{"compound": "AlBAs2", "space_group": "R3m", "system": "-2% uniaxial strain along [1-100]", "method": "PBEsol on HSE06 bands+SOC", "remark": "doubtful", "longitudinal electron mobility (parallel to stress, 300 K) [cm²/(V s)]": 487.2, "hole mobility μ_h at 300 K (averaged over directions) [cm²/(V s)]": 641.0, "300 K mobility of holes in the loading direction [cm²/(V s)]": 1206, "mean hole mobility transverse to the applied stress at 300 K [cm²/(V s)]": 358.6}
{"compound": "InAlPAs", "space_group": "P3m1, #156", "system": "-1.5% uniaxial strain along [1-100]", "method": "PBEsol on HSE06 bands+SOC", "remark": "doubtful", "longitudinal electron mobility (parallel to stress, 300 K) [cm²/(V s)]": 273.1}